Compound, Functional, Remark, per-path rate constant for interlayer hopping down the step at 25 °C [s⁻¹], per-path rate constant for interlayer hopping down the step at 100 °C [s⁻¹], per-path rate constant for interlayer hopping down the step at 250 °C [s⁻¹], per-path rate constant for interlayer hopping down the step at 400 °C [s⁻¹]
isolated Rh adatom at an Sn-alloyed B-type step edge on Rh(111) (Sn in alternate edge sites), transition-state theory on r2SCAN+rVV10 with PBEsol's prefactor, "this method missed its lab check on barriers; the adatom is metastable, as it's lower once it enters or rearranges the surface; the slab's magnetism may be an artefact; the added element's arrangement is assumed", 0.078, 36, 40000, 1.9e+06
isolated Cu adatom at an Ru-alloyed B-type step edge on Cu(111) (Ru in alternate edge sites), transition-state theory on RPBE with PBEsol's prefactor, the same calculation in r2SCAN+rVV10 missed its lab check on barriers; the added element's arrangement is assumed, 2e+08, 1.3e+09, 1.1e+10, 3.5e+10
single Ru adatom at an A-type step on Ru(0001), transition-state theory on r2SCAN+rVV10 with PBEsol's prefactor, this method missed its lab check on barriers; the slab's magnetism may be an artefact, 0.00032, 0.53, 2500, 270000
a single Ru adatom at a B step (with a triangular microfacet) of Ir(111), transition-state theory on RPBE with r2SCAN+rVV10's prefactor, the same calculation in r2SCAN+rVV10 missed its lab check on barriers; functionals disagree on its spin, 4.3e+07, 3.6e+08, 4.1e+09, 1.6e+10
"a single Al adatom at an A step (with a square microfacet), with Ge in every second site of its edge, of Al(111)", transition-state theory on RPBE with r2SCAN+rVV10's prefactor, "the same calculation in r2SCAN+rVV10 missed its lab check on barriers; the adatom is metastable, as it's lower once it enters or rearranges the surface; the added element's arrangement is assumed", 1.1e+06, 2.1e+07, 6.1e+08, 4e+09
"single Mo adatom at an W-substituted close-packed step of Mo(110), with every second edge atom replaced by W", transition-state theory on PBEsol with r2SCAN+rVV10's prefactor, the same calculation in r2SCAN+rVV10 missed its lab check on barriers; the added element's arrangement is assumed, 4.5e-17, 2.6e-11, 9.9e-05, 0.43